First-principles data

Formula	Symmetry	Functional	Result
monoclinic C16H14INO	P21, no. 4	r2SCAN+rVV10	minimum hydrogen–oxygen bond distance d_min 0.99 Å; minimum carbon–hydrogen bond distance d_min 1.08 Å; shortest C–C distance 1.21 Å; minimum carbon–nitrogen bond distance d_min 1.33 Å; minimum carbon–oxygen bond distance d_min 1.41 Å; minimum carbon–iodine bond distance d_min 2.10 Å
orthorhombic TaZr3	Cmcm, no. 63	DFT (r2SCAN)	minimum zirconium–tantalum bond distance d_min 2.98 Å; shortest Zr–Zr distance 2.99 Å
trigonal In3Ir2	P-3m1, no. 164	DFT (r2SCAN)	minimum iridium–indium bond distance d_min 2.72 Å
monoclinic AgNaCsCl3	P21/m, no. 11	r2SCAN+rVV10	minimum silver–chlorine bond distance d_min 2.54 Å; minimum sodium–chlorine bond distance d_min 2.69 Å; minimum cesium–chlorine bond distance d_min 3.36 Å
cubic SnGd3O	Pm-3m, no. 221	DFT (r2SCAN)	minimum gadolinium–oxygen bond distance d_min 2.42 Å; minimum gadolinium–tin bond distance d_min 3.42 Å
Na2Ce(CO3)(PO4)	P21/m	r2SCAN+U	minimum carbon–oxygen bond distance d_min 1.25 Å; minimum phosphorus–oxygen bond distance d_min 1.53 Å; minimum sodium–oxygen bond distance d_min 2.28 Å; minimum cerium–oxygen bond distance d_min 2.37 Å
Cu3Co3Te2O12	I213	r2SCAN+U	minimum copper–oxygen bond distance d_min 1.93 Å; minimum tellurium–oxygen bond distance d_min 1.93 Å; minimum cobalt–oxygen bond distance d_min 2.05 Å
hexagonal SnCoSc3	P63/mmc, no. 194	DFT (r2SCAN)	minimum scandium–cobalt bond distance d_min 2.44 Å; minimum scandium–tin bond distance d_min 3.17 Å
ScHfMn4	F-43m	DFT (r2SCAN)	shortest Mn–Mn distance 2.57 Å; minimum hafnium–manganese bond distance d_min 3.01 Å; minimum scandium–manganese bond distance d_min 3.01 Å
triclinic C7H9LiO9S	P-1, no. 2	r2SCAN+rVV10	minimum hydrogen–oxygen bond distance d_min 0.97 Å; minimum hydrogen–carbon bond distance d_min 1.08 Å; minimum carbon–oxygen bond distance d_min 1.23 Å; shortest C–C distance 1.38 Å; minimum oxygen–sulfur bond distance d_min 1.45 Å; minimum lithium–oxygen bond distance d_min 1.87 Å
orthorhombic CoPTe	Pca21, no. 29	DFT (r2SCAN)	minimum cobalt–phosphorus bond distance d_min 2.29 Å; minimum phosphorus–tellurium bond distance d_min 2.50 Å
hexagonal In3AgY3Ge2	P-62m, no. 189	DFT (r2SCAN)	minimum silver–indium bond distance d_min 2.84 Å; minimum indium–germanium bond distance d_min 2.84 Å; minimum yttrium–silver bond distance d_min 3.04 Å
cubic Ag6YO8Cl	Fm-3m, no. 225	DFT (r2SCAN)	minimum silver–oxygen bond distance d_min 2.08 Å; minimum yttrium–oxygen bond distance d_min 2.38 Å; minimum silver–chlorine bond distance d_min 3.50 Å
tetragonal Al5NiLa	P4/mmm, no. 123	DFT (r2SCAN)	minimum nickel–aluminum bond distance d_min 2.51 Å; minimum lanthanum–aluminum bond distance d_min 3.04 Å
monoclinic RhNi2Sb	C2/m, no. 12	DFT (r2SCAN)	minimum nickel–antimony bond distance d_min 2.57 Å; shortest Ni–Ni distance 2.58 Å; minimum nickel–rhodium bond distance d_min 2.63 Å
tetragonal AuK2O2	I4/mmm, no. 139	DFT (r2SCAN)	minimum gold–oxygen bond distance d_min 1.92 Å; minimum potassium–oxygen bond distance d_min 2.68 Å
triclinic C13H17BO3	P-1, no. 2	r2SCAN+rVV10	minimum carbon–hydrogen bond distance d_min 1.08 Å; minimum carbon–oxygen bond distance d_min 1.22 Å; minimum boron–oxygen bond distance d_min 1.36 Å; shortest C–C distance 1.38 Å
cubic Rh2MgSe4	Fd-3m, no. 227	DFT (r2SCAN)	minimum rhodium–selenium bond distance d_min 2.50 Å; minimum magnesium–selenium bond distance d_min 2.58 Å
KBr2F8	C2/m	r2SCAN+rVV10	minimum bromine–fluorine bond distance d_min 1.85 Å; minimum potassium–fluorine bond distance d_min 2.63 Å
rhombohedral V3Ti2KO12	R-3c, no. 167	DFT (r2SCAN)	minimum vanadium–oxygen bond distance d_min 1.70 Å; minimum titanium–oxygen bond distance d_min 1.94 Å; minimum potassium–oxygen bond distance d_min 2.76 Å
trigonal SnIn2Rh2	P-3m1, no. 164	DFT (r2SCAN)	minimum rhodium–tin bond distance d_min 2.69 Å; minimum rhodium–indium bond distance d_min 2.76 Å
monoclinic BiYO2Se	P21/m, no. 11	DFT (r2SCAN)	minimum bismuth–oxygen bond distance d_min 2.23 Å; minimum yttrium–oxygen bond distance d_min 2.25 Å; minimum yttrium–selenium bond distance d_min 2.90 Å
hexagonal Ba7Br2Cl12	P-6, no. 174	r2SCAN+rVV10	minimum barium–chlorine bond distance d_min 3.02 Å; minimum barium–bromine bond distance d_min 3.73 Å
monoclinic GaIr2Zr2	C2/c, no. 15	DFT (r2SCAN)	minimum iridium–gallium bond distance d_min 2.54 Å; minimum zirconium–iridium bond distance d_min 2.71 Å